Calculated properties

Q: What does r2SCAN give for a Zn atom (with a share of the trapped electrons; neighbours O at 1.97, 1.98 and 2.09 Å; nearest metal In at 2.58 Å; 1.84 Å from the defect) at an O vacancy (charge 0; the missing O was bonded to 2 In and 2 Zn; nearest metals In at 1.7 Å, Zn at 1.8 Å, In at 2.4 Å, Ga at 3.0 Å and Zn at 3.5 Å) in InGaZnO4 in the amorphous state (remark: a learned potential made the glass; includes a lasting rearrangement of the glass)?
A: The change in atomic-sphere s occupancy Δns (same atom, with the defect minus without) is 0.06.

Q: What does rev-vdW-DF2 give for the reaction 4/3 AlH3(N(CH3)3)(g) + 2 MoOCl3(g) → Mo(s) + MoO2Cl2(g) + 4/3 AlCl3(g) + 4/3 N(CH3)3(g) + 2 H2(g) (remark: this method missed its lab check, putting depositions too far uphill)?
A: The electronic contribution to the reaction energy is -3.64 eV, the ΔrG at 200 °C, pi = 1 bar for every gas is -4.77 eV, the ΔrG at 300 °C, pi = 1 bar for every gas is -4.99 eV and the ΔrG at 400 °C, pi = 1 bar for every gas is -5.20 eV.

Task: estimate the rev-vdW-DF2 result for atomic Ti adsorbed on Si/Ti-terminated Ti5Si3(0001) (remark: this method missed its lab check).
Answer: formation energy with respect to Ti(s) 0.00 eV

Q: What does r²SCAN+rVV10 give for an O atom (bonded to C, and to Si and Co of the surface) of intact adsorbed HCHO on (111)-oriented CoSi2 with a bare surface ending in the atomic planes Si, Co, Si (surface concentration Γ = 0.91 nm⁻²)?
A: The O–C bond length is 1.46 Å, the O–Si(surf) bond length is 1.74 Å, the O–Co(surf) bond length is 2.02 Å and the height h above the top non-H atom of the adsorbate-free slab is 1.1 Å.

Task: estimate the RPBE result for an isolated Mo adatom on Ru(0001) whose top layer contains Mn at a fraction of 1/4 (remark: the same calculation in r2SCAN+rVV10 missed its lab check on metal adatoms; the added element's arrangement is assumed).
Answer: atomic adsorption energy with respect to the isolated atom (negative means binding) -4.936 eV

Task: estimate the r²SCAN+rVV10//rev-vdW-DF2 result for Al(CH3CH(CH2)CH3)(CH3) adsorbed on Al-terminated γ-TiAl(110) (remark: the same calculation in rev-vdW-DF2 missed its lab check; some starts fell apart, so it may be short-lived; the slab's lower magnetic state isn't used).
Answer: energy of formation from Al(s), CH4(g) and H2(g) 2.37 eV

Q: What does ωB97M-V/C-PCM//B3LYP-D4 give for the aqueous cleavage of the B-O bond of B(OH)2-OSi(OH)3 (a cluster model of borosilicate glass) by HO2⁻ (keeping its O-O bond) (1 M etchant, 3 more waters treated explicitly, associative channel) (remark: this method missed its lab check; the change with temperature is unreliable)?
A: The log10 k (Eyring, per bond, k in s⁻¹, 80 °C, 1 M etchant) is 5.8.

Task: estimate the ωB97M-V//ωB97X-D3(BJ) result for the breakup of the free negative ion Sb(CF3)⁻ into CF3 and a singly charged antimony anion (remark: not checked against measurements).
Answer: dissociation energy D_0 2.94 eV

Task: estimate the r²SCAN with HSE06 band edges result for As at an interstitial site in hafnia [Pca21] (dopant-favourable growth limit, μ_As − μ_As(elemental) = 0 eV) (remark: a lower state may be missing; not checked against measurements).
Answer: ΔEf(q = +2) with the Fermi energy at the VBM 1.80 eV, ΔEf(q = +1) with the Fermi energy at the VBM 4.29 eV, ΔEf(q = 0) with the Fermi energy at the VBM 8.25 eV, ΔEf(q = -1) with the Fermi energy at the VBM 11.53 eV and ΔEf(q = -2) with the Fermi energy at the VBM 15.81 eV

Q: What does ωB97M-V//ωB97X-D3(BJ) give for the gas-phase dissociation Hf(OtBu)4⁻ → Hf(OtBu)3⁻ + OtBu (remark: not checked against measurements; the ion is at best metastable)?
A: The dissociation energy D_0 is 4.31 eV.

Task: estimate the PBEsol ΔSCF on r²SCAN+rVV10 geometries result for a Cl atom (in Cl4Mo; bonded to Mo; accepting 2 H bonds from O; one of 2 alike) of the adsorbed product of the step O-H* + MoCl5 → O-MoCl4* + HCl on α-cristobalite SiO2(101) with 4.9 single silanols per nm² (coverage 0.61 per nm²) (remark: its lab check passed, but had no case like this; the product may have lower forms).
Answer: Cl 2p3/2 BE (vs. E_vac of the adsorbate-free surface, one-point calibration to experiment) 204.86 eV

Q: What does LAK on r²SCAN geometries give for an In atom (neighbours O at 2.11, 2.14, 2.17, 2.23, 2.24 and 2.33 Å; nearest metal Ga at 3.21 Å; 4.48 Å from the defect) at an O vacancy (charge +1; the missing O was bonded to 3 In and 1 Ga; nearest metals In at 1.9 Å, Ga at 2.2 Å, In at 2.7 Å, In at 3.4 Å and In at 3.6 Å) in amorphous In-Ga-Zn-O (In:Ga:Zn = 2:1:1) (remark: a learned potential made the glass; this form is never the stable one in HSE06)?
A: The integrated s spin density within the atom's PAW sphere is 0.001 electrons, the p contribution to the atom's net spin in its projector augmented-wave (PAW) sphere is 0.001 electrons and the on-site d spin population (PAW sphere) is 0.001 electrons.